Calculated properties

LiAg3Ta4O12 (space group R3) / r²SCAN / magnetization M: 0.0 μB per atom